DFT results

| crystal | case | functional | remark | result |
|---|---|---|---|---|
| a-InGaZnO$_4$ (cooling rate 270 K/ps) | Zn atom (bonded to 4 O at 1.96 to 2.07 Å), quenched structure 5, no defects | r²SCAN | such values missed their lab check; a learned potential made the glass; the sign means little, as η is near 1 | ⁶⁷Zn quadrupolar coupling constant C_Q 14.5 MHz; electric field gradient asymmetry parameter 0.90 |
| amorphous In-Zn-O with In:Zn = 1:3 | Zn atom (bonded to 5 O at 2.00 to 2.16 Å), quenched structure 2, no defects | HSE06 on r²SCAN geometries | such values missed their lab check; a learned potential made the glass | ⁶⁷Zn quadrupolar coupling constant C_Q 18.7 MHz |
| amorphous 1:3:2 indium-gallium-zinc oxide | Zn atom (bonded to 4 O; 3.76 Å from the defect) at an O vacancy (charge +2; the missing O was bonded to 1 Ga and 2 Zn; nearest metals Zn at 2.4 Å, Zn at 2.6 Å, Ga at 2.8 Å, Ga at 3.4 Å and Ga at 3.4 Å) | HSE06 on r²SCAN geometries | such values missed their lab check; a learned potential made the glass | ⁶⁷Zn quadrupolar coupling constant C_Q 21.9 MHz |